Calculated properties

compound	space group	method	modulus of rigidity [GPa]	Young's modulus [GPa]	negative ratio of transverse to axial strain	calculated density [g/cc]	incompressibility K [GPa]	universal elastic anisotropy (A_U)
Sr2PdAl2	C2/c	DFT-r2SCAN	20.9	53.8	0.29	4.11	41.2	1.2
C4H16Br3CeO4	P-1	r2SCAN+rVV10	5.4	14.3	0.33	2.55	12.9	2.9
SnN2S2	C2/m	r2SCAN+rVV10	13.0	32.0	0.23	3.18	11.9	9.1
In2CuMg	Cmcm	DFT-r2SCAN	27.5	72.6	0.32	6.56	66.8	0.93
Sr2Rh3Ir2B4	Fmmm	DFT-r2SCAN	93.8	238	0.27	9.59	169	0.28
NiO4F2	Pca2_1	r2SCAN+rVV10	7.7	19.9	0.29	2.99	13.9	1.3
GaRhRuSi	F-43m	DFT-r2SCAN	82.4	222	0.35	9.66	242	0.65
NiMoP8	P-31c	DFT-r2SCAN	114	271	0.19	4.53	146	0.37